At the RPA@r2SCAN level, tetragonal K2NbO6Ta (space group P4/mmm) shows a ΔE (vs. Cm phase) of 7.91 meV atom⁻¹.

According to PBEsol, tetragonal ordered ZnS0.5Se0.5 (space group P-4m2) has a ΔE (vs. Cm phase) of -3.88 meV atom⁻¹.

According to LDA, orthorhombic Au2BiSn (space group Pmmn) (remark: doubtful: it includes the strain energy of another functional's geometry) has a ΔE (vs. Cm phase) of -2.50 meV atom⁻¹.

According to r²SCAN, monoclinic Br2Ga (space group C2/m) (remark: doubtful: it includes the strain energy of another functional's geometry) has a ΔE (vs. Cm phase) of -45.96 meV atom⁻¹.

At the vdW-DF-cx level, tetragonal GeRh2SiSr (space group I4mm) (remark: doubtful: it includes the strain energy of another functional's geometry) shows a ΔE (vs. Cm phase) of -4.50 meV atom⁻¹.

At the EAM (force field) level, CuZr (space group Cmcm) shows a ΔE (vs. Cm phase) of 0.000 meV atom⁻¹.

At the HSE06 level, hexagonal AlSb (space group P63/mmc) (remark: doubtful: it includes the strain energy of another functional's geometry) shows a ΔE (vs. Cm phase) of -151.7 meV atom⁻¹.

According to RPA@r2SCAN, tetragonal Se2SnSr (space group P4/mmm) has a ΔE (vs. Cm phase) of 10.23 meV atom⁻¹.

At the LDA+U level, rhombohedral ordered Mg0.5Zn0.5O (space group R-3m) (remark: doubtful: it includes the strain energy of another functional's geometry) shows a ΔE (vs. Cm phase) of -31.66 meV atom⁻¹.